DFT results

Calculations on Zn2ZrF8 (space group C2/m) with r2SCAN meta-GGA yield a mean Bader basin volume (Zn) of 8.8 Å³, a mean Bader basin volume (Zr) of 9.9 Å³ and a mean Bader basin volume (F) of 14.0 Å³.
With r2SCAN shifted to the HSE06 gap, we obtain for Pb2(BO3)Br (space group P321) a refractive index at long wavelengths of 2.00, an electronic permittivity of 4.01, a refractive index at 589 nm of 2.07, a birefringence at long wavelengths of 0.020, a birefringence at 589 nm of 0.025 and a Abbe number of 21.